Computed values

Crystal  Case  Method  Remark  Initial-state oxygen 1s core-electron binding energy minus its mean value in the film without defects [eV]  O 1s binding energy shift in the initial-state approximation, relative to the same atom without the defect [eV]
a-InGaZnO4 at a low density of 5.53 g/cm³  O atom (bonded to 2 In and 1 Ga; 2.79 Å from the defect) at an O vacancy holding one H (charge +1; as H on metal; the missing O was bonded to 3 In and 1 Ga; nearest metals Ga at 1.9 Å, In at 2.2 Å, In at 2.4 Å, In at 2.6 Å and Zn at 3.3 Å)  r2SCAN  not checked against measurements; a learned potential made the glass; includes a lasting rearrangement of the glass; without the cell's charged background, about 0.2 eV higher per unit of positive charge; with the core hole its sign may differ  -0.23  0.00